Computed values

Calculations on MoPd3Si2 in P4/mmm with r2SCAN yield an E$_{f}$ of -0.13 eV/atom.
With SCAN, we obtain for MgCdZn4Te6 in P3m1 (remark: doubtful: it includes the strain energy of another functional's geometry) an E$_{f}$ of -0.54 eV/atom.
Calculations on ruthenium silicide (Ru$_{3}$Si) in Fm$\bar{3}$m with r²SCAN+rVV10 yield an E$_{f}$ of -0.01 eV/atom.
Calculations on VPd$_{2}$Au intermetallic in R$\bar{3}$m with HSE06 yield an E$_{f}$ of -0.17 eV/atom.
With HSE06, we obtain for WNi$_{2}$Zn$_{3}$ intermetallic in P4/mmm (remark: doubtful: it includes the strain energy of another functional's geometry) an E$_{f}$ of -0.02 eV/atom.
Calculations on silver manganese iodide (AgMnI$_{4}$) in C2 with LDA (remark: not the ground state; doubtful: it includes the strain energy of another functional's geometry) yield an E$_{f}$ of -0.53 eV/atom.
With SevenNet-0 (machine-learned potential), we obtain for CoPt$_{3}$ intermetallic in P4/nmm an E$_{f}$ of 0.02 eV/atom.
Calculations on FeMn2S4 in C2/m with SevenNet-l3i5 (machine-learned potential) yield an E$_{f}$ of -0.55 eV/atom.
Calculations on Mg$_{5}$S$_{4}$Te in I$\bar{4}$ with r2SCAN yield an E$_{f}$ of -1.51 eV/atom.
With PET-OMat-S (machine-learned potential), we obtain for Pt$_{4}$NiCu$_{5}$ intermetallic in P4/mmm an E$_{f}$ of -0.09 eV/atom.
With LDA, we obtain for Tl$_{2}$TiFCl$_{4}$ in P4/mmm (remark: doubtful: it includes the strain energy of another functional's geometry) an E$_{f}$ of -1.85 eV/atom.
With GAM, we obtain for Sc3Cu4 in I4/mmm (remark: doubtful: it includes the strain energy of another functional's geometry) an E$_{f}$ of -0.06 eV/atom.
Calculations on PbSn4O9 in C2 with optB88-vdW (remark: doubtful: it includes the strain energy of another functional's geometry) yield an E$_{f}$ of -1.63 eV/atom.
Calculations on La$_{2}$Rh$_{3}$Al intermetallic in R$\bar{3}$m with PBEsol yield an E$_{f}$ of -0.82 eV/atom.
Calculations on Y$_{2}$IrZn intermetallic in P4/mmm with r²SCAN-L yield an E$_{f}$ of -0.66 eV/atom.
Calculations on Ag4Cd2Si2SeSTe6 in P1 with PBEsol yield an E$_{f}$ of -0.17 eV/atom.
With MACE-MPA-0 (machine-learned potential), we obtain for BaCaO2 in P4/mmm an E$_{f}$ of -2.65 eV/atom.
Calculations on Pd2AuTe6 in #162 (P-31m order with 33% unlike pairs) with r²SCAN+SOC (remark: doubtful: it includes the strain energy of another functional's geometry) yield an E$_{f}$ of -0.23 eV/atom.
With HSE06, we obtain for MnFeCo$_{20}$Cu$_{2}$ intermetallic in Amm2 (remark: doubtful: it includes the strain energy of another functional's geometry) an E$_{f}$ of 0.07 eV/atom.
Calculations on Nb3S4Se2 in P3m1 with rSCAN (remark: doubtful: it includes the strain energy of another functional's geometry) yield an E$_{f}$ of -1.14 eV/atom.
Calculations on TaAsS in P4/nmm with rMS-RPBEl (remark: doubtful: it includes the strain energy of another functional's geometry) yield an E$_{f}$ of -0.15 eV/atom.
With LDA, we obtain for La$_{2}$TiN$_{2}$Se$_{2}$ in I4/mmm (remark: doubtful: it includes the strain energy of another functional's geometry) an E$_{f}$ of -1.96 eV/atom.
Calculations on SrB2S4 in Cccm with HSE06 yield an E$_{f}$ of -1.05 eV/atom.
Calculations on EuPt$_{4}$Ag intermetallic in F$\bar{4}$3m with PBEsol (remark: not the ground state) yield an E$_{f}$ of -0.57 eV/atom.
With SCAN+rVV10, we obtain for TiPdPb intermetallic in F$\bar{4}$3m an E$_{f}$ of -0.50 eV/atom.
Calculations on Hf2MnCo3 in P63/mmc with TM (remark: not the ground state; doubtful: it includes the strain energy of another functional's geometry) yield an E$_{f}$ of -0.34 eV/atom.
With PBEsol, we obtain for Cu$_{2}$HgSiS$_{3}$Se in Cm an E$_{f}$ of -0.40 eV/atom.
With RPA@r²SCAN, we obtain for RhZn$_{7}$ intermetallic in Fm$\bar{3}$m (remark: doubtful: it includes the strain energy of another functional's geometry) an E$_{f}$ of -0.19 eV/atom.
With SevenNet-l3i5 (machine-learned potential), we obtain for iron tin silicide (Fe$_{6}$SnSi) in R$\bar{3}$m an E$_{f}$ of -0.16 eV/atom.
With MACE-MPA-0 (machine-learned potential), we obtain for BaBi intermetallic in P6$_{3}$/mmc an E$_{f}$ of -0.88 eV/atom.
With PBEsol, we obtain for NbCo intermetallic in Pmma an E$_{f}$ of -0.10 eV/atom.
Calculations on Sr$_{2}$SnGeO$_{6}$ in C2/m with r2SCAN yield an E$_{f}$ of -2.49 eV/atom.